Simulation summary

formula	symmetry	system	functional	remark	result
h-TiAl₂	-	Co-on-Al substitution (Co_{Al}) (site 3 of 3), 1 of 24 replaced	LDA	doubtful: it includes the strain energy of another functional's geometry	substitution energy 0.40 eV
Sc₅PtAu₄ (101) surface	P4/mmm, #123	9.9 Å thick	r²SCAN	-	electron work function 3.65 eV